DFT results

With HSE06, we obtain for the (11-20) surface of LaRuSbO6 in P312 (10.5 Å film) a magnetic moment of 0.11 μB/atom.